Calculated properties

SevenNet-l3i5 (machine-learned potential) run on Sr3FeWO7 (I4mm) (remark: without LO-TO splitting) finished: top zone-centre optical mode = 715 cm^-1
PET-OMAD-S (machine-learned potential) run on SnGe7 (P-43m), on the lattice of SnSi7 finished: polycrystalline longitudinal elastic wave velocity v_l = 4.889 km s⁻¹, shear sound speed (polycrystalline) = 2.324 km s⁻¹, elastic Debye temperature θ_D = 279.7 K
AM05 run on HfSF2 (P4/mmm) finished: C33 = 352.0 GPa, C44 = 25.67 GPa, Poisson's ratio (Hill) = 0.295, polycrystalline longitudinal elastic wave velocity v_l = 5.809 km s⁻¹, shear sound speed (polycrystalline) = 3.131 km s⁻¹, elastic Debye temperature θ_D = 380.3 K
PBE0@PBE run on WMoO6 (P4cc), biaxially strained by -1.5% in the (001) plane finished: calculated band gap = 3.22 eV
r2SCAN run on Li7Pb2 (Cmmm) finished: electronic density of states near the Fermi level (within about 0.4 eV) = 0.168 states/eV per atom
SevenNet-l3i5 (machine-learned potential) run on Al2AsSb (P-4m2) finished: arithmetic mean of the Voigt and Reuss shear moduli = 22.73 GPa, E_Hill = 60.37 GPa, C11 = 88.63 GPa, C12 = 35.65 GPa, C13 = 47.66 GPa, C33 = 87.22 GPa
r2SCAN run on half-Heusler DyPtBi finished: volume per atom = 25.2 Å³/atom
PET-OMAD-S (machine-learned potential) run on GaAlAsSb (P3m1), +1.8% shear strain between [1-100] and [0001] (remark: without LO-TO splitting) finished: top zone-centre optical mode = 343 cm^-1
PBEsol run on BaCa2Ti3O9 (Cmmm), at 6 GPa finished: calculated minimum vertical band gap = 2.016 eV
PBE run on Ti3NiSi4 (Pm) finished: electronic density of states near the Fermi level (within about 0.2 eV) = 0.482 states/eV per atom
PBE run on MnFe2CoNi8 (P4/mmm), -1.5% strain applied along the [001] axis finished: magnetic moment per atom = 1.31 μB/atom
LDA run on GaBP2 (P-4m2) (remark: doubtful: the gap is so narrow that the bands may be crossed or inverted) finished: calculated minimum vertical band gap = 0.562 eV